Simulation summary

Task: estimate the GGA-PBE result for Al1 Ni1 (No. 166).
Answer: average DOS within approximately ±0.2 eV of the Fermi level 0.406 states/eV per atom